Simulation summary

Calculations on orthorhombic CsCuMgTe₃ (space group Cmcm) with r2SCAN yield a spectral width of the hyperbolic region of 2.02 eV, a chroma C* of 11, a color coordinate L* of 66, an a* (CIE 1976 L*a*b*) of 5, a colour coordinate b* of 10 and a minimum plasma energy over polarizations of 0.22 eV.